Simulation summary

We ran r2SCAN on B33 PtHf (structure optimized with r2SCAN, axes chosen so that b > c > a) (remark: the lattice has imaginary phonons at 295 K in one or more functionals) and found that its ρλ along the a axis at constant λ is 13.0 ×10⁻¹⁶ Ω m², its resistivity–mean free path product for transport along b, constant-λ approximation is 20.7 ×10⁻¹⁶ Ω m², its (ρ₀λ)_c, constant mean free path is 20.5 ×10⁻¹⁶ Ω m² and its resistivity-mean free path product ρλ in the constant-λ approximation (from the orientationally averaged conductivity) is 17.2 ×10⁻¹⁶ Ω m².
When the gas-phase dissociative electron attachment e⁻ + i-Si4H10 → SiH(SiH3)2⁻ + SiH3 is calculated with r²SCAN-D4//ωB97X-D3(BJ) (remark: not checked against measurements), the thermodynamic energy threshold E_thr at 0 K is 0.86 eV.
When an N atom (in Cl2H3HfN2; bonded to H, N and Hf; accepting an H bond from O) of the adsorbed product of the step O-HfCl3* + N2H4 → O-HfCl2(NHNH2)* + HCl (earlier: HfCl4 binds at O-H and loses Cl as HCl) on α-cristobalite SiO2(101) surface with 4.9 single silanol groups per nm² (surface coverage 0.61 nm⁻²) is calculated with HSE06 ΔSCF on r²SCAN+rVV10 geometries (remark: its lab check passed, but had no case like this; the product may have lower forms), the N 1s core ionization energy (relative to the vacuum level of the surface with no adsorbate, calibrated using one experimental peak) is 404.71 eV.
When Ru(OH)* → RuO* + H* on Ru(10-15) is calculated with rev-vdW-DF2 (remark: this method puts whole depositions too far uphill), the energy change of the surface reaction, each species adsorbed on its own is -0.45 eV.
We ran HSE06 ΔSCF on r²SCAN+rVV10 geometries on a surface O atom (bonded to Ga, and to Hf of the adsorbate; 0.3 Å below the adsorbate-free surface's top heavy atom) beside the adsorbed product of the step O-H* + Hf(NMe2)4 → O-Hf(NMe2)3* + HNMe2 on amorphous InGaZnO4 with a surface OH density of 6.9 nm⁻² (surface coverage 0.86 nm⁻²) (remark: its lab check passed, but had no case like this; one small patch, and a learned potential made the glass; the surface is metastable, as it has a lower form; the product may have lower forms) and found that its O 1s core ionization energy (relative to the vacuum level of the surface with no adsorbate, calibrated using one experimental peak) is 534.88 eV and its ΔEB(O 1s) relative to the substrate line is 0.34 eV.
When an In atom (bonded to 5 O; 3.83 Å from the defect) at an O vacancy holding two H (charge +2; as one H on metal and a hydroxyl; the missing O was bonded to 4 Zn; nearest metals Zn at 2.0 Å, Zn at 2.3 Å, Zn at 2.3 Å, Zn at 2.3 Å and Zn at 3.5 Å) in amorphous 1:1:4 indium-gallium-zinc oxide is calculated with HSE06 on r²SCAN geometries (remark: such values missed their lab check, which had only other elements; a learned potential made the glass), the nuclear quadrupole interaction constant C_Q(¹¹⁵In) is 147 MHz.
We ran HSE06-D3(BJ)//r²SCAN+rVV10 on the reaction Si-H* + MoO2Cl2 → Si-Cl* + MoHO2Cl at a full inhibitor layer of butylphosphonic acid (bound by BuPO3H2 + H* → PC4H10O3* + H2; 5.1 per nm²) on Si(100) (2×1) reconstructed surface with every dimer atom capped by one H (1.18 nm² supercell) (remark: not checked against measurements) and found that its energy of the separated products relative to the separated reactants is 1.26 eV.
When the reaction cyclo[CH(O)CHCH2CH2CHCH]* → chd* + O* on Ir(111) (chd: 1,3-cyclohexadiene) is calculated with harmonic transition-state theory on RPBE//rev-vdW-DF2, the log₁₀ of the forward rate constant kf (s⁻¹) at 200 °C is 2.1, the log₁₀ of the forward rate constant kf (s⁻¹) at 300 °C is 4.1, the log₁₀ of the forward rate constant kf (s⁻¹) at 400 °C is 5.5 and the log₁₀(k_−1/s⁻¹), reverse step, per site with θ = 1 for each reacting adsorbate, T = 300 °C is -1.0.
When the reaction Mo(NMe2)4 → C8H23MoN4* + H* (by C-H scission; Mo(NMe2)4 = tetrakis(dimethylamido)molybdenum) at a full inhibitor layer of acetic acid (bound by AcOH → C2H3O2* + ½ H2; 7.4 per nm²), less one molecule per cell, on bare (110) face of tungsten (supercell area 1.48 nm², p_gas = 10 Pa) is calculated with transition-state theory on r²SCAN+rVV10 (remark: not checked against measurements; a product has no bond to the surface, and might desorb; an unconfirmed saddle; the inhibitors move aside, over an unknown barrier; with estimated vibrations), the base-10 logarithm of the reverse rate coefficient in s⁻¹ at 250 °C is -2.0.
We ran r²SCAN+rVV10 on a free-standing fluorite-type CeO2 (Fm-3m) nanosheet with (110) faces and 8 cation layers (exchange of one O for 2 F on both faces, 1 per face per 42 Å² cell) (remark: not checked against measurements) and found that its γ_surf (mean of both faces, relative to the crystal and free HF and H2O at 0 K) is 0.55 J m-2, its energy relative to the bulk cubic (fluorite, Fm-3m) phase and free HF and H2O at 0 K is 178.7 meV per cation, its ΔE per O → 2 F exchange vs. the bare slab (HF in, H2O out, negative if favorable) is -2.300 eV, its magnitude of the vacuum-level offset between the two faces is 0.00 eV and its IE shift vs. bare film (from bulk Ev, avg. of both faces) is 2.33 eV.
We ran HSE06-D3(BJ)//r²SCAN+rVV10 on bis(ethylcyclopentadienyl)ruthenium adsorbed on a full inhibitor layer of ethanol (bound by EtOH + OH* → C2H5O* + H2O; 4.5 per nm²) on hydroxylated monoclinic ZrO2 (-111) surface with a bridging OH density of 4.5 nm⁻² (1.33 nm² supercell) (remark: not checked against measurements) and found that its non-dissociative adsorption energy (negative if bound) is -0.81 eV.
We ran r²SCAN + T-matrix and Boltzmann transport on a H interstitial defect in α-Al2O3 (R-3c, no. 167) (defects of charge -1 at 1×10²⁰ cm⁻³, 300 K, single-mode relaxation time approximation, no scattering by free electrons or holes) (remark: this method missed its lab check on dopants that give free carriers; the defect's scattering is probably a little low) and found that its frequency below which phonons carry 50% of the heat is 4.5 THz and its mean free path below which phonons carry 50% of the heat is 64 nm.